- CoSn₂, thin film exposing the (100) face, about 13 Å thick, with Ge for the outermost Sn: DFT-PBEsol work function Φ 4.59 eV
- Ba4PoI4 (C2/m), (001) surface, 10.4 Å film: DFT-PBEsol work function Φ 2.55 eV
- Sc₂PTe₂, nanosheet: DFT-HSE06 (remark: doubtful) work function Φ 5.74 eV
- tetragonal Ir₃PtAl₄ (110) (P4/mmm), 6.2 Å film: MS-PBEl work function Φ 4.98 eV